Computed values

- Pt transport along the coincidence interface of Cu(111) with TaN(0001) of WC type, Ta-terminated, periodic interface cell with 4:3 surface cells, 30° between the lattices, TaN strain -0.6% × -0.6%: r2SCAN meta-GGA (remark: this method missed its lab check; an idealized interface) segregation energy from its most stable site in bulk Cu (negative if bound) -0.39 eV
- N diffusion along the coincidence interface of Cu(111) with β-Si3N4(0001), matched at 9:1 surface cells, rotated by 0°, Si3N4 strained by -0.3% and -0.3%: RPBE (remark: the same calculation in r2SCAN missed its lab check; an idealized interface) segregation energy from its most stable site in bulk Cu (negative if bound) -1.75 eV
- Ge diffusion along the Σ11 symmetric tilt grain boundary of fcc Cu with boundary plane (113) and tilt axis [1-10]: RPBE (remark: the same calculation in r2SCAN missed its lab check) segregation energy from its most stable site in bulk Cu (negative if bound) -0.11 eV